At the r2SCAN level, Cu₂H₃KO₁₀Se₂ (C2/m, monoclinic) shows an E_f of -0.98 eV atom⁻¹.
At the r2SCAN level, AlLaO₆Te (P-31c, trigonal) shows an E_f of -2.59 eV atom⁻¹.
According to r2SCAN, tetragonal NdO₄V has an E_f of -3.25 eV atom⁻¹.
At the r2SCAN+rVV10 level, Cd₂HgTe₃ (Cc, monoclinic) shows an E_f of -0.39 eV atom⁻¹.
At the r2SCAN+rVV10 level, Ge₂S₃Sb (P2₁/m, monoclinic) shows an E_f of -0.18 eV atom⁻¹.
According to r2SCAN, BaWO4 (P21/m) has an E_f of -2.79 eV atom⁻¹. When BaWO4 (I41/a) is measured, the formation enthalpy is -407.7 kcal/mol, or -2.947 eV/atom (298 K).
At the r2SCAN level, ThO2 (Fm-3m) shows an E_f of -4.19 eV atom⁻¹. In the lab, ThO2 (Fm-3m) shows a formation enthalpy of -1226.4 kJ/mol (fluorite, 298 K, combustion calorimetry).
At the r2SCAN level, B₃Ca₄NaO₉ (Ama2, orthorhombic) shows an E_f of -3.01 eV atom⁻¹.
At the r2SCAN level, O₅Ta₂ (Cm, monoclinic) shows an E_f of -3.03 eV atom⁻¹. In experiments on O5Ta2 (β, orthorhombic), the formation enthalpy is -3.0313 eV/atom.
According to r2SCAN+U, ErMoO₆Sr₂ (P2₁/c, monoclinic) has an E_f of -3.11 eV atom⁻¹.
At the r2SCAN level, NaCaSiO3(OH) (P21) shows an E_f of -2.63 eV atom⁻¹.
According to r2SCAN+U, BiMg2FeO6 (R3) has an E_f of -2.00 eV atom⁻¹.